| Compound | Space group | Case | Functional | Remark | Result |
|---|---|---|---|---|---|
| dissociation of adsorbed Ni(CH3N(CH3)CH2C(CH3)O) into Ni* and CH3N(CH3)CH2C(CH3)O* on Ni(111) | - | - | rev-vdW-DF2 | close to its periodic image, so may depend on the cell's size | Ni-O separation at the saddle point for the dissociating bond 2.56 Å; abs(ν_imag) at the TS, rigid slab 24 1/cm; q_ads(TS), net Bader charge -0.45 e; ΔZPE‡ (forward) -0.01 eV |
| YNi4P2 | #136 | relaxed using the r2SCAN functional | HSE06 | - | ρλ along the a axis at constant λ 13.9 ×10⁻¹⁶ Ω m²; ρλ along the c axis at constant λ 18.4 ×10⁻¹⁶ Ω m²; resistivity-mean free path product ρλ in the constant-λ approximation (from the orientationally averaged conductivity) 15.1 ×10⁻¹⁶ Ω m² |
| AlHCl2 on Co(0001) | - | - | rev-vdW-DF2 | this method missed its lab check; a bond is so stretched that an adsorbate may be little more than its pieces; some starts fell apart, so it may be short-lived | E_ads (negative if bound) -1.81 eV; formation energy (reference species: Al(s), HCl(g), H2(g)) -3.48 eV |
| amorphous SiO2 with 4.1 OH per nm² | - | etch step (*O)2SiF2 + H(g) → (*O)SiF2• + *OH (H• breaking the Si-O back bond, from the O side; once the site has reacted with 1 HF), at a site with one Si that starts bonded to F at 1.57, F at 1.58, O at 1.60 and O at 1.61 Å, whose 1.61 Å bond breaks, 1.45 nm² cell | transition-state theory on HSE06-D3(BJ)//r2SCAN+rVV10 with a ωB97M-V cluster correction | r2SCAN+rVV10 missed its lab check on barriers; a lower path may exist; one patch of a glass that a learned potential made; one site of one small amorphous model; semilocal DFT tends to lower or remove radicals' barriers; the surface is metastable, as it has a lower form | log10 of the forward rate per vacant site (s⁻¹) from the gas at a reactant partial pressure of 1 Torr and 25 °C -24.0; log10 of the forward rate per vacant site (s⁻¹) from the gas at a reactant partial pressure of 1 Torr and 250 °C -11.5; log10 of the forward rate per vacant site (s⁻¹) from the gas at a reactant partial pressure of 1 Torr and 600 °C -4.9 |
| the aqueous cleavage of the W-O bond of WO2(OH)-OWO2OH (a cluster model of WO3) by acid hydrolysis with H3O⁺ | - | 3 further explicit waters, etchant at 1 mol/L, hydrolysis | ωB97M-V/SMD//B3LYP-D4 | this method missed its lab check; probably too high, as the hydronium must stay beside the bond; the metal has fewer neighbors than in many solids, so may react far more easily than its film; the metal may hold too few waters; ωB97M-V's barriers on metals are below measured ones; forms with a further bridge, which can be much lower, were left out | free energy of activation ΔG_act (25 °C, max. rise from reactants or any prior minimum) 47.6 kJ/mol; log10 k (Eyring, per bond, k in s⁻¹, 25 °C, 1 M etchant) 4.4 |
| Ru | #194 | substitutional W on the Ru site at the maximum of the generalized stacking fault energy (GSFE) curve for 1/3[1-100] slip on the (0001) plane | RPBE on r2SCAN geometries | not checked against measurements; the reference site may not be converged | ΔE_seg (site adjacent to the fault plane, nearest position, negative = segregation favored) -0.083 eV |
| aqueous Si(CH2SiH3)2F-CH2SiH3 + HF reaction (Si-C cleavage, SiC or SiCO cluster model) | - | associative pathway, 3 additional explicit waters, etchant concentration 1 mol/L | B3LYP-D4/C-PCM | this method missed its lab check | free energy rise between the two structures that determine the ωB97M-V barrier (25 °C) 184.5 kJ/mol |
| amorphous ternary oxide containing indium and gallium in a mole ratio of 1 to 1 | - | Ga atom (neighbours O at 1.81, 1.81 and 1.83 Å; nearest metal Ga at 3.04 Å; 1.98 Å from the defect) with the most spin in its sphere at an O vacancy (charge +1; the missing O was bonded to 2 In and 1 Ga; nearest metals Ga at 2.0 Å, In at 2.1 Å, In at 2.2 Å, Ga at 3.7 Å and In at 3.7 Å) | r²SCAN | a learned potential made the glass; this form is never the stable one in HSE06 | integrated s spin density within the atom's PAW sphere 0.038 electrons; p-orbital spin population in the atom's PAW sphere 0.052 electrons; d-orbital spin population in the atom's PAW sphere 0.010 electrons |
| Si(100)-(2×1):F with F–Si–Si–F dimers | - | surface Si atom (bonded to F and 2 Si, and to F of the adsorbate; 1.4 Å below the adsorbate-free surface's top heavy atom; one of 2 alike) beside reacted XeF2 (split into Xe (with no bond to the surface) and 2 × F (on Si)), surface concentration Γ = 0.85 nm⁻² | HSE06 ΔSCF on r2SCAN+rVV10 geometries | its lab check passed, but had no case like this; other products may be lower | Si 2p3/2 core ionization energy (relative to the vacuum level of the surface with no adsorbate, calibrated using one experimental peak) 107.92 eV; Si 2p3/2 chemical shift referenced to the substrate's own Si 2p3/2 line 2.20 eV |
| rocksalt MgO | - | P_{O} defect, charge -1, atom: Mg with 5 O at 1.98 to 2.19 Å and 1 P at 2.27 Å, 2.3 Å from the defect | PBEsol ΔSCF on r2SCAN geometries | such values missed their lab check, which had only other elements; the frozen core may make Mg's shifts 10 to 20% too large | change in magnesium 2p binding energy from its perfect-crystal value -0.99 eV |
| nonpolar orthorhombic Pbcn polymorph of HfO2 at cation fractions of 12.5% Al and 12.5% Nb | - | no applied stress, one SQS realization with cell contents Hf24Al4Nb4O64 | r2SCAN+rVV10 | not checked against measurements | short lattice constant of the pseudocubic cell 4.833 Å; median of the three pseudocubic lattice parameters 5.116 Å; maximum pseudocubic lattice parameter 5.645 Å |
| Al(CH3CH(CH2)CH3)2 adsorbed on Al-terminated θ-CuAl2(001) | - | - | rev-vdW-DF2 | - | nearest-neighbor distance from adsorbate Al to surface Al 2.66 Å; Al–C bond length in the adsorbate 2.01 Å; longest intra-adsorbate C-C bond length 1.54 Å |
| a free-standing (001) film of 2 cation layers cut from polar orthorhombic (Pca21) ZrO2 | - | polar axis c, 1×2 cell, with 1 × (O²⁻ added on the positive face and O²⁻ taken off on the negative face) per 53 Å² cell, faces named by its polarization as cut | r2SCAN+rVV10 | not checked against measurements; the film left that phase as it relaxed, and what it became depends on the search | effective coordination number CN_eff for cation plane 1, starting from the surface with positive polarization charge 4.8; effective coordination number CN_eff for cation plane 2, starting from the surface with positive polarization charge 4.7 |
| gas-phase reaction InCl2(NHtBu) → InCl2(NH2) + Me2C=CH2 | - | - | transition-state theory on PBE0-D3(BJ) | not checked against measurements | base-10 logarithm of the high-pressure limiting rate constant (in s⁻¹) at 200 °C -14.9; base-10 logarithm of the high-pressure limiting rate constant (in s⁻¹) at 300 °C -9.9; base-10 logarithm of the high-pressure limiting rate constant (in s⁻¹) at 400 °C -6.4 |
| GaN | #186 | deformation-type intrinsic stacking fault (I2) on (0001), hole concentration 10×10²⁰ cm⁻³ | r²SCAN | not checked against measurements | fault energy per unit area 52.0 mJ/m² |
| Cu | #225 | Se adatom on the (111) surface, Se* on the hcp site in the middle of the terrace (CN = 3 to terrace Cu), one adsorbate per 7.6 Å step length, non-reconstructed (332) vicinal slab, 11.7 Å terraces, close-packed B-step with a triangular microfacet | PBEsol | - | vertical distance above the unrelaxed terrace plane 1.76 Å; nearest Se–Cu separation 2.33 Å |